[DFT (LDA)] Hf2GaC (R-3m, No. 166), +1.5% uniaxial strain along [11-20]: calculated electronic band gap = 0.00 eV
[SCAN] LaGaSe2 (P2_1, No. 4): calculated electronic band gap = 0.90 eV